DFT results

second transition state in the aqueous cleavage of the Ge-O bond of Ge(OH)3-OSiH3 (a cluster model of SiGe's oxide) by H3PO4, 2 further explicit waters, etchant at 1 mol/L, associative path; at this point: H transfer; ωB97M-V/SMD//B3LYP-D4; Ge(central)–O(leaving) Wiberg index: 0.45; IAO-derived charge of the germanium center: 1.74 e; net atomic charge of the leaving O from IAO population analysis: -0.88 e
second transition state in the aqueous cleavage of the Ge-O bond of Ge(OH)3-OSiH3 (a cluster model of SiGe's oxide) by HF2⁻, no further explicit waters, etchant at 1 mol/L, associative path; at this point: Ge-O breaks and H transfer; ωB97M-V/SMD//B3LYP-D4; Ge(central)–O(leaving) Wiberg index: 0.16; IAO-derived charge of the germanium center: 1.80 e; net atomic charge of the leaving O from IAO population analysis: -0.92 e
the third intermediate in the aqueous cleavage of the Ge-O bond of Ge(OH)-OGeOH (a cluster model of GeO) by HCl, 3 further explicit waters, etchant at 1 mol/L, its parts already together, associative path; at this point: adduct; ωB97M-V/SMD//B3LYP-D4; Ge(central)–O(leaving) Wiberg index: 0.49; IAO-derived charge of the germanium center: 0.91 e; net atomic charge of the leaving O from IAO population analysis: -0.76 e
first intermediate in the aqueous cleavage of the Ge-O bond of Ge(OH)2F-OSiH3 (a cluster model of SiGe's oxide) by OH⁻, 3 further explicit waters, etchant at 1 mol/L, associative path; at this point: adduct; ωB97M-V/SMD//B3LYP-D4; Ge(central)–O(leaving) Wiberg index: 0.67; IAO-derived charge of the germanium center: 1.71 e; net atomic charge of the leaving O from IAO population analysis: -0.99 e
first intermediate in the aqueous cleavage of the Ge-O bond of Ge(OH)3-OSiH3 (a cluster model of SiGe's oxide) by OH⁻, 4 further explicit waters, etchant at 1 mol/L, associative path; at this point: adduct; ωB97M-V/SMD//B3LYP-D4; Ge(central)–O(leaving) Wiberg index: 0.61; IAO-derived charge of the germanium center: 1.71 e; net atomic charge of the leaving O from IAO population analysis: -1.01 e
the first transition state in the aqueous cleavage of the Ge-O bond of Ge(GeH3)2(OH)-OGeH3 (a cluster model of germanium's native oxide) by H3PO4, 3 further explicit waters, etchant at 1 mol/L, associative path; at this point: Ge-O forms and H transfer; ωB97M-V/SMD//B3LYP-D4; Ge(central)–O(leaving) Wiberg index: 0.71; IAO-derived charge of the germanium center: 0.85 e; net atomic charge of the leaving O from IAO population analysis: -0.87 e; bond order (Wiberg) of the nascent Ge–O bond: 0.16
first transition state in the aqueous cleavage of the Ge-O bond of Ge(OH)F2-OSiH3 (a cluster model of SiGe's oxide) by HF, 3 further explicit waters, etchant at 1 mol/L, associative path; at this point: Ge-F forms and 2 H transfers; ωB97M-V/SMD//B3LYP-D4; Ge(central)–O(leaving) Wiberg index: 0.75; IAO-derived charge of the germanium center: 1.88 e; net atomic charge of the leaving O from IAO population analysis: -0.96 e; bond order (Wiberg) of the nascent Ge–F bond: 0.14